First-principles data

PET-OMat-S (machine-learned potential) predicts that Ir2InB in Cmcm, No. 63 has a minimum optical phonon frequency ω_min at the Γ point (imaginary modes negative) of 52.56 cm-1. PET-MAD-S 1.6 (machine-learned potential) gives Cs2AgAuTe2 in P-6m2, No. 187 a minimum optical phonon frequency ω_min at the Γ point (imaginary modes negative) of 29.44 cm-1. WC predicts that YAgCuIn in F-43m, No. 216 has a minimum optical phonon frequency ω_min at the Γ point (imaginary modes negative) of 100.8 cm-1. Experiment gives unstrained AlP (F-43m) an electronic permittivity of 7.5 (300 K). Experiment gives unstrained AlP (zincblende, F-43m) a refractive index of 3 (298 K). DFT-LDA predicts that wurtzite AlP in P63mc (-1.5% biaxial strain in the (0001) plane) has a minimum optical phonon frequency ω_min at the Γ point (imaginary modes negative) of 96.93 cm-1, a ⟨ε_∞⟩ of 8.426, a static refractive index n(0) averaged over directions of 2.903 and a linear birefringence (e-ray index minus o-ray index) of 0.083. MACE-MPA-0 (machine-learned potential) gives MnFe4Ni3 in Pmm2 a minimum optical phonon frequency ω_min at the Γ point (imaginary modes negative) of 90.76 cm-1. WC predicts that AuVF6 in R-3, No. 148 has a minimum optical phonon frequency ω_min at the Γ point (imaginary modes negative) of 61.97 cm-1. DFT (PBEsol) predicts that Ru3PtAl4 in Pmmm, No. 47 has a minimum optical phonon frequency ω_min at the Γ point (imaginary modes negative) of 101.8 cm-1. rVV10 gives C12H4F4Cl2O2 in P-1, No. 2 a minimum optical phonon frequency ω_min at the Γ point (imaginary modes negative) of 34.77 cm-1. DFT-LDA gives RbCN in Pmmn, No. 59 a minimum optical phonon frequency ω_min at the Γ point (imaginary modes negative) of 34.51 cm-1, a ⟨ε_∞⟩ of 2.220 and a static refractive index n(0) averaged over directions of 1.490. PET-MAD-S 1.6 (machine-learned potential) gives PtAuAg2 in R-3m, No. 166 a minimum optical phonon frequency ω_min at the Γ point (imaginary modes negative) of 34.84 cm-1. DFT-LDA predicts that CO2 (carbon dioxide) in Pa-3, No. 205 (at 1 GPa) has a minimum optical phonon frequency ω_min at the Γ point (imaginary modes negative) of 86.31 cm-1. PET-OMat-S (machine-learned potential) predicts that Cd5HgSTe5 in Pmm2, No. 25 has a minimum optical phonon frequency ω_min at the Γ point (imaginary modes negative) of 22.68 cm-1. MACE-MPA-0 (machine-learned potential) predicts that In2GaPSb2 in I-4m2, No. 119 has a minimum optical phonon frequency ω_min at the Γ point (imaginary modes negative) of 51.31 cm-1. PET-OMat-S (machine-learned potential) predicts that FePt2Pd in Pmmm has a minimum optical phonon frequency ω_min at the Γ point (imaginary modes negative) of 87.77 cm-1. PET-MAD-S 1.6 (machine-learned potential) gives Mg2Pb2ZnSe5 in Imm2 a minimum optical phonon frequency ω_min at the Γ point (imaginary modes negative) of -41.54 cm-1. PET-MAD-S 1.6 (machine-learned potential) predicts that NaCaScF6 in P3 has a minimum optical phonon frequency ω_min at the Γ point (imaginary modes negative) of 64.05 cm-1.